Formula & Symmetry & Method & Theoretical smallest direct gap [eV] \\
\hline
PbGeBr$_4$ & C2 & DD-r2SCANH & 4.058 \\